DFT results

PtBi3 (Im-3) by r²SCAN+rVV10 -> cell volume per atom 29.9 Å³/atom
BaCdZnP$_2$ (P3m1, no. 156) by DD-r²SCANH with spin-orbit coupling -> E$_g$^dir − E$_g$ (DD-r2SCANH) 0.00 eV
RaZrSe$_3$ (P6$_3$/mmc, no. 194) by r²SCAN+rVV10 -> cell volume per atom 29.1 Å³/atom
Sc2HfTi6 (P6/mmm) by DFT-r2SCAN -> net magnetization 0.00 μ_B/atom